Computed values

O/Ir(111) (fcc Ir) at 12.7 O atoms/nm² after random deposition and annealing, 2 structures sampled and averaged, surface repeat unit of 102 Å²; LAK + Boltzmann transport (remark: the same calculation in r2SCAN missed its lab check; some of the deposited atoms didn't stay); surface diffuseness 1 − p (0 = fully specular): 0.910; dρ/d(1/t) per surface in the thick-film limit: 5.38 μΩ cm nm
Si-terminated FeB-type TiSi(100) with a flat, clean surface, cut with its top layer 0.57 Å above the next (Si) layer, primitive surface cell; LAK + Boltzmann transport (remark: the same calculation in r2SCAN missed its lab check on pure metals); surface diffuseness 1 − p (0 = fully specular): 0.320; resistivity increase due to surface scattering times film thickness, per surface, for thick films, averaged over the direction of current flow: 18.43 μΩ cm nm; thickness-normalised excess resistivity Δρ·d for one surface of a thick film, current in the [010] direction: 20.36 μΩ cm nm; thickness-normalised excess resistivity Δρ·d for one surface of a thick film, current in the [001] direction: 16.50 μΩ cm nm; unrelaxed 1 − p, with p the Fuchs specularity parameter (0 for specular reflection): 0.302; (ρ_film − ρ_0)·t/2 for a thick film with two identical, totally diffuse surfaces: 57.61 μΩ cm nm
Mo(210) (bcc, clean flat surface), smallest surface unit cell; r²SCAN + Boltzmann transport (remark: this method missed its lab check); surface diffuseness 1 − p (0 = fully specular): 0.766; resistivity increase due to surface scattering times film thickness, per surface, for thick films, averaged over the direction of current flow: 9.08 μΩ cm nm; thickness-normalised excess resistivity Δρ·d for one surface of a thick film, current in the [001] direction: 8.70 μΩ cm nm; thickness-normalised excess resistivity Δρ·d for one surface of a thick film, current in the [1-20] direction: 9.45 μΩ cm nm; unrelaxed 1 − p, with p the Fuchs specularity parameter (0 for specular reflection): 0.704; (ρ_film − ρ_0)·t/2 for a thick film with two identical, totally diffuse surfaces: 11.85 μΩ cm nm
body-centred cubic molybdenum (111) substrate with a thin melt-quenched Al2O3 coating, overlayer of 48 atoms/nm², configurational average (n = 2), 155 Å² surface supercell; PBEsol + Boltzmann transport (remark: the same calculation in r2SCAN missed its lab check; a learned potential made the layer); surface diffuseness 1 − p (0 = fully specular): 0.918; dρ/d(1/t) per surface in the thick-film limit: 10.33 μΩ cm nm
D022 Al3Ti(112) with one adsorbed C atom per cell, in-plane cell area 110 Å²; PBEsol + Boltzmann transport (remark: the same calculation in r2SCAN missed its lab check on pure metals); surface diffuseness 1 − p (0 = fully specular): 0.910; resistivity increase due to surface scattering times film thickness, per surface, for thick films, averaged over the direction of current flow: 22.96 μΩ cm nm; thickness-normalised excess resistivity Δρ·d for one surface of a thick film, current in the [11-1] direction: 28.17 μΩ cm nm; thickness-normalised excess resistivity Δρ·d for one surface of a thick film, current in the [1-10] direction: 17.74 μΩ cm nm; per-defect diffuse scattering cross section: 21.6 Å²; resistivity-thickness product increment from surface defects, per unit areal density (1 nm⁻²), referenced to the clean surface: 5.44 μΩ cm nm
CsCl-type RuAl(110) with one adsorbed F atom per cell, 101 Å² surface cell; LAK + Boltzmann transport (remark: the same calculation in r2SCAN missed its lab check on pure metals); surface diffuseness 1 − p (0 = fully specular): 0.559; resistivity increase due to surface scattering times film thickness, per surface, for thick films, averaged over the direction of current flow: 6.12 μΩ cm nm; thickness-normalised excess resistivity Δρ·d for one surface of a thick film, current in the [001] direction: 2.07 μΩ cm nm; thickness-normalised excess resistivity Δρ·d for one surface of a thick film, current in the [1-10] direction: 10.18 μΩ cm nm; per-defect diffuse scattering cross section: 15.2 Å²; resistivity-thickness product increment from surface defects, per unit areal density (1 nm⁻²), referenced to the clean surface: 1.66 μΩ cm nm
D022 Al3Hf(112) with one adsorbed C atom per cell, in-plane cell area 116 Å²; LAK + Boltzmann transport (remark: the same calculation in r2SCAN missed its lab check on pure metals); surface diffuseness 1 − p (0 = fully specular): 0.899; resistivity increase due to surface scattering times film thickness, per surface, for thick films, averaged over the direction of current flow: 23.76 μΩ cm nm; thickness-normalised excess resistivity Δρ·d for one surface of a thick film, current in the [11-1] direction: 29.44 μΩ cm nm; thickness-normalised excess resistivity Δρ·d for one surface of a thick film, current in the [1-10] direction: 18.09 μΩ cm nm; per-defect diffuse scattering cross section: 21.0 Å²; resistivity-thickness product increment from surface defects, per unit areal density (1 nm⁻²), referenced to the clean surface: 5.56 μΩ cm nm
bcc-W(100) + 1 H adatom/cell, in-plane cell area 161 Å²; LAK + Boltzmann transport (remark: the same calculation in r2SCAN missed its lab check; the bare face reconstructs in this cell); surface diffuseness 1 − p (0 = fully specular): 0.472; dρ/d(1/t) per surface in the thick-film limit: 10.83 μΩ cm nm; per-defect diffuse scattering cross section: 17.8 Å²; resistivity-thickness product increment from surface defects, per unit areal density (1 nm⁻²), referenced to the clean surface: 4.07 μΩ cm nm
fcc Al(111) roughened by 0.5 monolayer of its own atoms on random lattice sites, mean of 2 samples, 111 Å² surface cell; PBEsol + Boltzmann transport (remark: the same calculation in r2SCAN missed its lab check); surface diffuseness 1 − p (0 = fully specular): 0.911; dρ/d(1/t) per surface in the thick-film limit: 8.13 μΩ cm nm
hcp Ru(0001) with one surface Ru vacancy per cell, 101 Å² surface cell; LAK + Boltzmann transport (remark: the same calculation in r2SCAN missed its lab check); surface diffuseness 1 − p (0 = fully specular): 0.528; dρ/d(1/t) per surface in the thick-film limit: 3.79 μΩ cm nm; per-defect diffuse scattering cross section: 49.9 Å²; resistivity-thickness product increment from surface defects, per unit areal density (1 nm⁻²), referenced to the clean surface: 3.58 μΩ cm nm
Cl adatom on Si-terminated NiSi2(111) (fluorite structure), one per surface cell, as-cut spacing of 0.78 Å from the top layer to the (Ni) layer below, A = 151 Å² per surface cell; PBEsol + Boltzmann transport (remark: the same calculation in r2SCAN missed its lab check on pure metals); surface diffuseness 1 − p (0 = fully specular): 0.532; dρ/d(1/t) per surface in the thick-film limit: 15.07 μΩ cm nm; per-defect diffuse scattering cross section: 5.2 Å²; resistivity-thickness product increment from surface defects, per unit areal density (1 nm⁻²), referenced to the clean surface: 1.47 μΩ cm nm
Al-terminated CsCl-type NiAl(111) with 7.8 O atoms per nm², deposited at random and annealed, 2 structures sampled and averaged, surface repeat unit of 128 Å²; r²SCAN + Boltzmann transport (remark: this method missed its lab check on pure metals); surface diffuseness 1 − p (0 = fully specular): 0.917; dρ/d(1/t) per surface in the thick-film limit: 14.48 μΩ cm nm
body-centred cubic molybdenum (111) substrate with a thin melt-quenched MoO2 coating, overlayer of 43 atoms/nm², configurational average (n = 2), 155 Å² surface supercell; r²SCAN + Boltzmann transport (remark: this method missed its lab check; a learned potential made the layer); surface diffuseness 1 − p (0 = fully specular): 0.745; dρ/d(1/t) per surface in the thick-film limit: 8.60 μΩ cm nm
thin melt-quenched Ta cap on face-centered cubic Rh(111), overlayer of 26 atoms/nm², configurational average (n = 2), 100 Å² surface supercell; LAK + Boltzmann transport (remark: the same calculation in r2SCAN missed its lab check; a learned potential made the layer; so thin a layer can crystallize, which makes the result depend on the cell; the samples are probably one ordered structure); surface diffuseness 1 − p (0 = fully specular): 0.808; dρ/d(1/t) per surface in the thick-film limit: 4.18 μΩ cm nm
CsCl-type RuAl(110) under a thin melt-quenched Al2O3 layer, layer of 50 atoms per nm², mean of 2 samples, 101 Å² surface cell; LAK + Boltzmann transport (remark: the same calculation in r2SCAN missed its lab check on pure metals; a learned potential made the layer); surface diffuseness 1 − p (0 = fully specular): 0.664; resistivity increase due to surface scattering times film thickness, per surface, for thick films, averaged over the direction of current flow: 7.27 μΩ cm nm; thickness-normalised excess resistivity Δρ·d for one surface of a thick film, current in the [001] direction: 3.34 μΩ cm nm; thickness-normalised excess resistivity Δρ·d for one surface of a thick film, current in the [1-10] direction: 11.21 μΩ cm nm
hcp Ru(10-11) under a thin melt-quenched Al2O3 layer, layer of 52 atoms per nm², mean of 2 samples, cut with its top layer 0.34 Å above the next, 105 Å² surface cell; PBEsol + Boltzmann transport (remark: the same calculation in r2SCAN missed its lab check; a learned potential made the layer); surface diffuseness 1 − p (0 = fully specular): 0.778; resistivity increase due to surface scattering times film thickness, per surface, for thick films, averaged over the direction of current flow: 7.05 μΩ cm nm; thickness-normalised excess resistivity Δρ·d for one surface of a thick film, current in the [1-210] direction: 7.09 μΩ cm nm; thickness-normalised excess resistivity Δρ·d for one surface of a thick film, current in the [10-1-2] direction: 7.00 μΩ cm nm
Al-terminated Cmmm Al2Ti(001) with a flat, clean surface, primitive surface cell, with the a axis shorter than b; r²SCAN + Boltzmann transport (remark: this method missed its lab check on pure metals); surface diffuseness 1 − p (0 = fully specular): 0.112; resistivity increase due to surface scattering times film thickness, per surface, for thick films, averaged over the direction of current flow: 2.97 μΩ cm nm; thickness-normalised excess resistivity Δρ·d for one surface of a thick film, current in the [100] direction: 2.59 μΩ cm nm; thickness-normalised excess resistivity Δρ·d for one surface of a thick film, current in the [010] direction: 3.35 μΩ cm nm; unrelaxed 1 − p, with p the Fuchs specularity parameter (0 for specular reflection): 0.097; (ρ_film − ρ_0)·t/2 for a thick film with two identical, totally diffuse surfaces: 26.61 μΩ cm nm
fcc Cu(110) roughened by a half-monolayer strip of its own atoms between two straight steps, step spacing ≈ 14.3 Å, surface cell area 72 Å²; PBEsol + Boltzmann transport (remark: the same calculation in r2SCAN missed its lab check); surface diffuseness 1 − p (0 = fully specular): 0.234; resistivity increase due to surface scattering times film thickness, per surface, for thick films, averaged over the direction of current flow: 3.07 μΩ cm nm; per-surface coefficient of the 1/thickness term in thick-film resistivity along [1-10], parallel to the step edges: 0.82 μΩ cm nm; size-effect resistivity increase × thickness for one surface (thick film, J ∥ [001], J ⊥ steps): 5.31 μΩ cm nm
Si-terminated fluorite CoSi2(111) with one adsorbed Si atom per cell, as-cut spacing of 0.77 Å from the top layer to the (Co) layer below, A = 147 Å² per surface cell; LAK + Boltzmann transport (remark: the same calculation in r2SCAN missed its lab check on pure metals); surface diffuseness 1 − p (0 = fully specular): 0.456; dρ/d(1/t) per surface in the thick-film limit: 8.69 μΩ cm nm; per-defect diffuse scattering cross section: 23.3 Å²; resistivity-thickness product increment from surface defects, per unit areal density (1 nm⁻²), referenced to the clean surface: 4.43 μΩ cm nm
N/RhSi(010), MnP-type substrate, one adsorbed N atom per cell, in-plane cell area 142 Å²; r²SCAN + Boltzmann transport (remark: this method missed its lab check on pure metals); surface diffuseness 1 − p (0 = fully specular): 0.865; resistivity increase due to surface scattering times film thickness, per surface, for thick films, averaged over the direction of current flow: 172.27 μΩ cm nm; thickness-normalised excess resistivity Δρ·d for one surface of a thick film, current in the [100] direction: 295.80 μΩ cm nm; thickness-normalised excess resistivity Δρ·d for one surface of a thick film, current in the [001] direction: 49.58 μΩ cm nm; per-defect diffuse scattering cross section: 19.0 Å²; resistivity-thickness product increment from surface defects, per unit areal density (1 nm⁻²), referenced to the clean surface: 37.75 μΩ cm nm
Al-terminated θ-CuAl2(100) with a flat, clean surface, termination whose next layer down is (Al) at a depth of 1.09 Å, minimal surface unit cell; r²SCAN + Boltzmann transport (remark: this method missed its lab check on pure metals; the bare face reconstructs in a wider cell); surface diffuseness 1 − p (0 = fully specular): 0.342; resistivity increase due to surface scattering times film thickness, per surface, for thick films, averaged over the direction of current flow: 4.99 μΩ cm nm; thickness-normalised excess resistivity Δρ·d for one surface of a thick film, current in the [001] direction: 3.56 μΩ cm nm; thickness-normalised excess resistivity Δρ·d for one surface of a thick film, current in the [010] direction: 6.43 μΩ cm nm; unrelaxed 1 − p, with p the Fuchs specularity parameter (0 for specular reflection): 0.373; (ρ_film − ρ_0)·t/2 for a thick film with two identical, totally diffuse surfaces: 14.59 μΩ cm nm
flat, uncovered (101) face of IrSi in the MnP structure, ending in a layer of Si atoms, cut with its top layer 0.52 Å above the next (Si) layer, termination variant 1, primitive surface cell; PBEsol + SOC + Boltzmann transport (remark: the same calculation in r2SCAN missed its lab check on pure metals); surface diffuseness 1 − p (0 = fully specular): 0.682; resistivity increase due to surface scattering times film thickness, per surface, for thick films, averaged over the direction of current flow: 23.33 μΩ cm nm; thickness-normalised excess resistivity Δρ·d for one surface of a thick film, current in the [010] direction: 0.64 μΩ cm nm; thickness-normalised excess resistivity Δρ·d for one surface of a thick film, current in the [10-1] direction: 46.24 μΩ cm nm; unrelaxed 1 − p, with p the Fuchs specularity parameter (0 for specular reflection): 0.626; (ρ_film − ρ_0)·t/2 for a thick film with two identical, totally diffuse surfaces: 34.22 μΩ cm nm
O/Rh(100) (fcc Rh) at 7.8 O atoms/nm² after random deposition and annealing, 2 structures sampled and averaged, surface repeat unit of 116 Å²; LAK + Boltzmann transport (remark: the same calculation in r2SCAN missed its lab check); surface diffuseness 1 − p (0 = fully specular): 0.950; dρ/d(1/t) per surface in the thick-film limit: 6.27 μΩ cm nm
fcc Ir(111) under a monolayer of hexagonal BN, 102 Å² surface cell; PBEsol + SOC + Boltzmann transport (remark: the same calculation in r2SCAN missed its lab check); surface diffuseness 1 − p (0 = fully specular): 0.500; dρ/d(1/t) per surface in the thick-film limit: 3.12 μΩ cm nm
(110) surface of CsCl-type IrAl after random deposition of 7.9 H atoms per nm² and annealing, 2 structures sampled and averaged, surface repeat unit of 101 Å²; r²SCAN + Boltzmann transport (remark: this method missed its lab check on pure metals; a wider cell would probably scatter more); surface diffuseness 1 − p (0 = fully specular): 0.423; resistivity increase due to surface scattering times film thickness, per surface, for thick films, averaged over the direction of current flow: 18.39 μΩ cm nm; thickness-normalised excess resistivity Δρ·d for one surface of a thick film, current in the [001] direction: 12.65 μΩ cm nm; thickness-normalised excess resistivity Δρ·d for one surface of a thick film, current in the [1-10] direction: 23.95 μΩ cm nm
Pnma Rh2Si(010) under a thin melt-quenched SiO2 layer, overlayer of 37 atoms/nm², configurational average (n = 2), 80 Å² surface supercell; LAK + Boltzmann transport (remark: the same calculation in r2SCAN missed its lab check on pure metals; a learned potential made the layer; a wider cell would probably scatter more); surface diffuseness 1 − p (0 = fully specular): 0.675; resistivity increase due to surface scattering times film thickness, per surface, for thick films, averaged over the direction of current flow: 16.18 μΩ cm nm; thickness-normalised excess resistivity Δρ·d for one surface of a thick film, current in the [100] direction: 21.58 μΩ cm nm; thickness-normalised excess resistivity Δρ·d for one surface of a thick film, current in the [001] direction: 10.78 μΩ cm nm
P21/m AuAl(010) with one adsorbed Cl atom per cell, 160 Å² surface cell, cell with β = 92°; PBEsol + Boltzmann transport (remark: the same calculation in r2SCAN missed its lab check on pure metals; a wider cell would probably scatter more); surface diffuseness 1 − p (0 = fully specular): 0.276; resistivity increase due to surface scattering times film thickness, per surface, for thick films, averaged over the direction of current flow: 5.53 μΩ cm nm; thickness-normalised excess resistivity Δρ·d for one surface of a thick film, current in the [100] direction: 7.38 μΩ cm nm; added resistivity times thickness per surface of a thick film (current perpendicular to [100]): 3.68 μΩ cm nm; per-defect diffuse scattering cross section: 8.4 Å²; resistivity-thickness product increment from surface defects, per unit areal density (1 nm⁻²), referenced to the clean surface: 1.69 μΩ cm nm
I4/mmm Pt2Si(112) roughened by 0.5 monolayer of its own atoms on random lattice sites, 2 structures sampled and averaged, surface repeat unit of 137 Å²; r²SCAN + Boltzmann transport (remark: this method missed its lab check on pure metals); surface diffuseness 1 − p (0 = fully specular): 0.888; resistivity increase due to surface scattering times film thickness, per surface, for thick films, averaged over the direction of current flow: 26.62 μΩ cm nm; thickness-normalised excess resistivity Δρ·d for one surface of a thick film, current in the [11-1] direction: 23.85 μΩ cm nm; thickness-normalised excess resistivity Δρ·d for one surface of a thick film, current in the [1-10] direction: 29.33 μΩ cm nm
C54 TiSi2(001) with one adsorbed Ta atom per cell, 157 Å² surface cell, with a the shortest axis and c the longest; LAK + Boltzmann transport (remark: the same calculation in r2SCAN missed its lab check on pure metals; the bare face reconstructs in this cell; includes a change of the whole surface's reconstruction); surface diffuseness 1 − p (0 = fully specular): 0.782; resistivity increase due to surface scattering times film thickness, per surface, for thick films, averaged over the direction of current flow: 12.80 μΩ cm nm; thickness-normalised excess resistivity Δρ·d for one surface of a thick film, current in the [100] direction: 14.13 μΩ cm nm; thickness-normalised excess resistivity Δρ·d for one surface of a thick film, current in the [010] direction: 11.44 μΩ cm nm; per-defect diffuse scattering cross section: 81.4 Å²; resistivity-thickness product increment from surface defects, per unit areal density (1 nm⁻²), referenced to the clean surface: 13.32 μΩ cm nm
single F adatom per surface supercell on the Si-terminated (001) face of MnP-structured NiSi, as-cut spacing of 0.59 Å from the top layer to the (Ni) layer below, A = 103 Å² per surface cell; r²SCAN + Boltzmann transport (remark: this method missed its lab check on pure metals; the bare face reconstructs in this cell); surface diffuseness 1 − p (0 = fully specular): 0.447; resistivity increase due to surface scattering times film thickness, per surface, for thick films, averaged over the direction of current flow: 7.90 μΩ cm nm; thickness-normalised excess resistivity Δρ·d for one surface of a thick film, current in the [010] direction: 9.24 μΩ cm nm; thickness-normalised excess resistivity Δρ·d for one surface of a thick film, current in the [100] direction: 6.51 μΩ cm nm; per-defect diffuse scattering cross section: 2.1 Å²; resistivity-thickness product increment from surface defects, per unit areal density (1 nm⁻²), referenced to the clean surface: 0.37 μΩ cm nm
bcc W(100) under a thin melt-quenched SiC layer, layer of 44 atoms per nm², mean of 2 samples, 161 Å² surface cell; PBEsol + SOC + Boltzmann transport (remark: the same calculation in r2SCAN missed its lab check; a learned potential made the layer; the bare face reconstructs in this cell); surface diffuseness 1 − p (0 = fully specular): 0.554; dρ/d(1/t) per surface in the thick-film limit: 11.19 μΩ cm nm
Al-terminated L12 Al3Sc(100) with one adsorbed Cl atom per cell, in-plane cell area 134 Å²; PBEsol + Boltzmann transport (remark: the same calculation in r2SCAN missed its lab check on pure metals); surface diffuseness 1 − p (0 = fully specular): 0.155; dρ/d(1/t) per surface in the thick-film limit: 4.13 μΩ cm nm; per-defect diffuse scattering cross section: 18.2 Å²; resistivity-thickness product increment from surface defects, per unit areal density (1 nm⁻²), referenced to the clean surface: 4.84 μΩ cm nm